The reaction O-H* + Ru(chd)(CO)3 → O-Ru(CO)3(chd·H)* (Ru(chd)(CO)3 = tricarbonyl(1,3-cyclohexadiene)ruthenium) at a full inhibitor layer of butylphosphonic acid (bound by BuPO3H2 + OH* → PC4H10O3* + H2O; 3.4 per nm²) on OH-terminated amorphous SiO2 (4.1 OH nm⁻²) (1.45 nm² cell) was studied in optB88-vdW//r2SCAN+rVV10 (remark: not checked against measurements; from a constrained structure, not a true saddle; one patch of a glass that a learned potential made; the slab has a lower form), where its transition-state energy (relative to the separated reactants) equals 4.31 eV, its activation barrier (from the adsorbed state) equals 5.31 eV and its shift of the transition-state energy by the inhibitor (inhibited less uninhibited surface, each at its best site) equals 4.66 eV.